Calculated properties

crystal & case & functional & remark & result \\
\hline
an isolated pair of neutral P and In atoms & lowest electronic state found, head-on collision, by centre-of-mass energy & scalar-relativistic MP2 & not checked against measurements & minimum approach distance at an energy of 1 eV 1.852 Å; minimum approach distance at an energy of 3 eV 1.737 Å; minimum approach distance at an energy of 10 eV 1.541 Å; minimum approach distance at an energy of 30 eV 1.301 Å; minimum approach distance at an energy of 100 eV 1.022 Å; minimum approach distance at an energy of 300 eV 0.795 Å \\
an isolated pair of neutral Mg and Ni atoms & lowest electronic state found, head-on collision, by centre-of-mass energy & scalar-relativistic MP2 & not checked against measurements; less sure, as one determinant describes the pair poorly & minimum approach distance at an energy of 30 eV 1.113 Å \\
isolated system of one neutral xenon atom and one neutral iridium atom & b = 0 trajectory on the lowest electronic state found, as a function of relative translational energy & scalar-relativistic PBE0 & not checked against measurements & minimum approach distance at an energy of 300 eV 1.025 Å; minimum approach distance at an energy of 1000 eV 0.768 Å; minimum approach distance at an energy of 3000 eV 0.565 Å \\
isolated system of one neutral zinc atom and one neutral lutetium atom & b = 0 trajectory on the lowest electronic state found, as a function of relative translational energy & scalar-relativistic CCSD(T) & not checked against measurements & minimum approach distance at an energy of 1 eV 2.257 Å; minimum approach distance at an energy of 10 eV 1.675 Å; minimum approach distance at an energy of 30 eV 1.377 Å; minimum approach distance at an energy of 100 eV 1.095 Å \\
isolated system of one neutral strontium atom and one neutral molybdenum atom & b = 0 trajectory on the lowest electronic state found, as a function of relative translational energy & scalar-relativistic CCSD(T) & not checked against measurements & minimum approach distance at an energy of 10 eV 1.692 Å; minimum approach distance at an energy of 30 eV 1.442 Å; minimum approach distance at an energy of 100 eV 1.158 Å; minimum approach distance at an energy of 300 eV 0.910 Å; minimum approach distance at an energy of 1000 eV 0.652 Å; minimum approach distance at an energy of 3000 eV 0.4659 Å \\
isolated system of one neutral vanadium atom and one neutral krypton atom & b = 0 trajectory on the lowest electronic state found, as a function of relative translational energy & scalar-relativistic CCSD(T) & not checked against measurements & minimum approach distance at an energy of 1 eV 2.279 Å; minimum approach distance at an energy of 3 eV 1.967 Å; minimum approach distance at an energy of 10 eV 1.656 Å; minimum approach distance at an energy of 30 eV 1.365 Å; minimum approach distance at an energy of 100 eV 1.057 Å; minimum approach distance at an energy of 300 eV 0.807 Å \\
isolated system of one neutral tungsten atom and one neutral mercury atom & b = 0 trajectory on the lowest electronic state found, as a function of relative translational energy & scalar-relativistic ωB97M-V & not checked against measurements & minimum approach distance at an energy of 300 eV 1.019 Å; minimum approach distance at an energy of 1000 eV 0.778 Å; minimum approach distance at an energy of 3000 eV 0.588 Å \\
isolated system of one neutral gallium atom and one neutral technetium atom & b = 0 trajectory on the lowest electronic state found, as a function of relative translational energy & scalar-relativistic r²SCAN & not checked against measurements & minimum approach distance at an energy of 300 eV 0.837 Å; minimum approach distance at an energy of 1000 eV 0.613 Å; minimum approach distance at an energy of 3000 eV 0.4401 Å \\
isolated system of one neutral zinc atom and one neutral cesium atom & b = 0 trajectory on the lowest electronic state found, as a function of relative translational energy & scalar-relativistic ωB97M-V & not checked against measurements & minimum approach distance at an energy of 1 eV 2.741 Å; minimum approach distance at an energy of 3 eV 2.253 Å; minimum approach distance at an energy of 10 eV 1.800 Å; minimum approach distance at an energy of 30 eV 1.459 Å; minimum approach distance at an energy of 100 eV 1.136 Å; minimum approach distance at an energy of 300 eV 0.890 Å \\
isolated system of one neutral antimony atom and one neutral iodine atom & b = 0 trajectory on the lowest electronic state found, as a function of relative translational energy & scalar-relativistic r²SCAN & not checked against measurements & minimum approach distance at an energy of 1000 eV 0.743 Å; minimum approach distance at an energy of 3000 eV 0.534 Å \\
isolated system of one neutral fluorine atom and one neutral calcium atom & b = 0 trajectory on the lowest electronic state found, as a function of relative translational energy & scalar-relativistic PBE0 & not checked against measurements & minimum approach distance at an energy of 1 eV 1.380 Å; minimum approach distance at an energy of 3 eV 1.329 Å; minimum approach distance at an energy of 10 eV 1.202 Å; minimum approach distance at an energy of 30 eV 1.002 Å; minimum approach distance at an energy of 100 eV 0.765 Å; minimum approach distance at an energy of 300 eV 0.575 Å \\
an isolated pair of neutral Br and La atoms & lowest electronic state found, head-on collision, by centre-of-mass energy & scalar-relativistic ωB97M-V & not checked against measurements & minimum approach distance at an energy of 1 eV 1.994 Å; minimum approach distance at an energy of 3 eV 1.925 Å; minimum approach distance at an energy of 10 eV 1.767 Å; minimum approach distance at an energy of 30 eV 1.541 Å; minimum approach distance at an energy of 100 eV 1.232 Å; minimum approach distance at an energy of 300 eV 0.944 Å \\